Calculated properties

At the r²SCAN level, face-centered cubic Pd shows a spin moment of palladium of 0.48 μ_B.